* Nb2Cs3SbO6F6 [P2/c, monoclinic]: DFT-r2SCAN mean atomic volume 16.7 Å^3/atom
* SrTh4V6O24 [C2]: r2SCAN+U G 47 GPa, elastic modulus (E) 124 GPa
* Fe7TaO12 [P1]: DFT-r2SCAN maximum atomic magnetic moment μ_max 3.76 Bohr magnetons, saturation magnetization 0.28 T, FM stabilisation energy against the most favourable competing order -204 meV per magnetic atom
* WO2 [R3m]: r2SCAN+rVV10 volumetric mass density 10.59 g/cm3, ΔE vs. competing phases 55 meV atom⁻¹, atomization energy per atom 6.79 eV atom⁻¹; vs experiment: WO2 (P21/c): cohesive energy = 6.71 eV per atom (heats of formation); WO2 (δ, P21/c): density = 10.82 g/cm³ (theoretical (X-ray) density)